Q: What does r2SCAN+rVV10 give for hydroxylated monoclinic HfO2(-111) with 2.3 × 10¹⁴ terminal and 2.3 × 10¹⁴ bridging OH cm⁻², after adsorbing 1.5 × 10¹⁴ HCl cm⁻² (1.31 nm² cell) (remark: from a provisional projection)?
A: The ⟨ICOHP⟩ of H–O bonds, added H bound to 1 O is -8.66 eV and the mean hydrogen–oxygen bond order (ICOBI) for added hydrogen bound to 1 O is 0.70.